DFT results

| formula | symmetry | case | method | remark | E_f [eV] |
|---|---|---|---|---|---|
| Al9TaTi2 | Fmmm | neutral H_i, 36-atom supercell, referenced to the pure elements | HSE06 | doubtful: it includes the strain energy of another functional's geometry | 0.2 |
| In2Ti5Sb | I4/mmm | neutral Sb_Ti (next to 4 Sb and 8 Ti), 32-atom supercell, referenced to the pure elements | HSE06 | doubtful: it includes the strain energy of another functional's geometry | 0.6 |
| Zr3Ta3Al2C4 | P3m1 | neutral Zr vacancy (site 3 of 3), 36-atom cell, from the pure elements | OFR2 | doubtful: it includes the strain energy of another functional's geometry | 5.8 |
| Sn4Ni4Ca3 | I-43m | neutral Ca_Sn, 33-atom supercell, referenced to the pure elements | BEEF-vdW | doubtful: it includes the strain energy of another functional's geometry | 1.4 |
| Ir3Ru3V2 | Pm | neutral Ru_V (site 1 of 2), 32-atom supercell, referenced to the pure elements | r²SCAN+SOC | doubtful: it includes the strain energy of another functional's geometry | 0.8 |
| CaAgAl6 | P4/mmm | neutral Ca vacancy, 32-atom cell, from the pure elements | SevenNet-l3i5 (machine-learned potential) | - | 2.3 |
| La3MnGaSe7 | P63 | neutral Se vacancy (site 2 of 3), 24-atom cell, from the pure elements | PBEsol | not the ground state | 2.3 |
| CoIrHfSc | F-43m | neutral Co_Sc, 32-atom supercell, referenced to the pure elements | PBEsol | - | 2.2 |
| Co2TaTi | P4/mmm | neutral V_Ta, 32-atom supercell, referenced to the pure elements | MACE-MPA-0 (machine-learned potential) | - | 2.1 |
| CaRhZn | C2/m | neutral Ca vacancy, 36-atom cell, from the pure elements | N12 | doubtful: it includes the strain energy of another functional's geometry | 1.9 |
| Mg2Sc2Au2AgZn | P-4m2 | neutral Mg vacancy, 32-atom cell, from the pure elements | PBEsol | - | 1.9 |
| PbCa2I6 | P-31m | neutral I_i, 27-atom supercell, referenced to the pure elements | HSE06+D3(BJ) | doubtful: it includes the strain energy of another functional's geometry | 1.3 |
| half-Heusler IrZrAs | - | neutral As_Zr, 48-atom supercell, referenced to the pure elements | LDA | doubtful: it includes the strain energy of another functional's geometry | 2.5 |
| In5Ga3As4Sb4 | P1 | neutral Ga-on-In antisite (site 2 of 5), 32-atom cell, from the pure elements | MS-PBEl | doubtful: it includes the strain energy of another functional's geometry | -0.2 |
| NiPt3Ca2Si4 | P-4m2 | neutral V_Si (site 2 of 3), 30-atom supercell, referenced to the pure elements | SevenNet-l3i5 (machine-learned potential) | - | 1.1 |
| AlIn5As6 | C2 | neutral V_In (site 1 of 5), 36-atom supercell, referenced to the pure elements | r²SCAN+D4 | - | 4.0 |